With transition-state theory on r2SCAN+rVV10 (no better than guessing on published processes), we obtain for the initial uptake of bis(acetylacetonato)dioxomolybdenum with no inhibitor on amorphous WO3 with 4.1 OH per nm² (a model of tungsten's native oxide) versus amorphous Si3N4 with 4.3 NH2 and 4.3 NH per nm² (precursor partial pressure 10 Pa) (remark: this method missed its lab check on sticking probabilities; first steps on ideal surfaces, not a film's selectivity; one patch of a glass that a learned potential made; the limits are for a further step that takes 1 s or no time; the slab has a lower form; this approach missed its lab check on selectivity; uptake on Si3N4 may be too low; uptake on oxidised W is rough) a lower limit of log10 of the uptake rate on oxidised W over that on Si3N4 at 150 °C of -0.2, a lower limit of log10 of the uptake rate on oxidised W over that on Si3N4 at 350 °C of -2.7 and a log10 of the oxidized-W/Si3N4 uptake rate ratio, upper limit, at 350 °C of -0.3.